First-principles data

According to rSCAN, a neutral Bi(i) center in Sr4Bi3 [I-43d] (calculated in a cell of 28 atoms) has an average DOS within approximately ±0.4 eV of the Fermi level of 0.269 states/eV per atom.